Simulation summary

substrate-free ZrO2 film with a thickness of 6 cation layers, cut parallel to the (001) plane of the polar Pca21 crystal, polar c axis, 1×2 cell, 2 OH⁻ on the P+ face and 2 H⁺ on the P− face, 2 Nd_Zr + 1 V_O per 53 Å² cell, Nd in the outermost cation layer of the P− face by PBEsol on r²SCAN+rVV10 geometries (remark: the same calculation in r2SCAN+rVV10 missed its lab check; includes a rearrangement of a face with the dopants in the middle) => segregation energy from the film's middle (negative if favorable) -0.439 eV per Nd